First-principles data

With DFT (r2SCAN), we obtain for the V_Al–H_i complex in rhombohedral AlLaO3 (R-3c) (remark: a level of v_Al–H_i may be missing) a metastable ε(-1/-2) − E_v of 0.25 eV. Calculations on the Ca_Zr–N_O complex in baddeleyite (ZrO2) with hybrid DFT (HSE06) (remark: Ca_Zr–N_O(+5) may not be converged) yield a metastable ε(+5/+4) − E_v of 0.69 eV and a metastable E_c − ε(+5/+4) of 4.60 eV. With DFT (r2SCAN), we obtain for the P_Ge–H_i complex in α-quartz GeO2 a metastable ε(+2/+1) − E_v of 3.34 eV. With DFT (r2SCAN), we obtain for the Ge_Ga–V_O complex in monoclinic Ga2O3 (remark: Ge_Ga–v_O(+3) is lower with its parts further apart) a metastable ε(+3/+2) − E_v of 1.69 eV.